[PBEsol] RbCuS [I4/mmm], I4̄m2 starting geometry: direction-averaged optical dielectric constant = 3.547, n_∞ (orientational average) = 1.883, linear birefringence (e-ray index minus o-ray index) = -0.239
[PBEsol] Ta₃Nb₄ [I4/mmm], (110) plane strained biaxially by -0.75%: average volume per atom = 17 A^3/atom
[SCAN+rVV10] Ge3S5Se [Cm], +2% biaxial strain in the (001) plane: average volume per atom = 21 A^3/atom
[PBEsol] CsBi₂F₇ [Cmmm]: average volume per atom = 20 A^3/atom
[PET-OMat-S (machine-learned potential)] ordered Al₀.₅In₀.₅GaNAs [Pm], (001) plane strained biaxially by +4.5%, remaining dimensions unchanged (remark: without LO-TO splitting): highest-frequency Γ mode without LO–TO splitting = 486 1/cm
[N12] V2MoS5Te [P3m1]: mean density of states in a window of roughly ±0.2 eV centred on E_F = 0.529 states/eV per atom, electron spin polarization in an energy window around E_F = -34.62 %, largest single-site spin moment (m_max) = 0.656 μB
[LDA] ordered Sr₀.₂₅Ca₀.₇₅S [P4/mmm]: lowest zone-center optical phonon frequency (negative if imaginary) = 73.70 1/cm
[r²SCAN+D3(BJ)] WTi₂S₂Se₄ [Cm]: density = 5.975 g/cm^3, average nearest-neighbor distance = 2.475 Å, unit cell dimension a = 15.76 Å, lattice constant b = 3.349 Å, c lattice constant = 7.354 Å, lattice parameter β (conventional cell) = 109.2 deg
[PBEsol] Pb₃HgSe₂Te₂ [R3m] (remark: doubtful: the cell is unstable against strain in DFT): elastic stiffness c11 = 50.31 GPa, elastic stiffness c12 = 60.50 GPa, elastic stiffness c13 = 39.57 GPa, elastic stiffness c33 = 64.76 GPa, elastic stiffness c44 = -19.83 GPa
[MACE-MPA-0 (machine-learned potential)] Zr₂TaVN₄ [P3m1]: lowest zone-center optical phonon frequency (negative if imaginary) = 86.96 1/cm
[rVV10] rock-salt lead selenide [Fm3̄m], (110) plane strained biaxially by +1% (remark: without LO-TO splitting): highest-frequency Γ mode without LO–TO splitting = 43 1/cm [experimental value: unstrained PbSe (Fm-3m): zone-centre TO phonon 44 cm⁻¹ (300 K)]
[optB86b-vdW] ordered MgZn₀.₅Cd₀.₅SnO₄ [Imm2] (remark: doubtful: it includes the strain energy of another functional's geometry): E_f = -2.1 eV atom⁻¹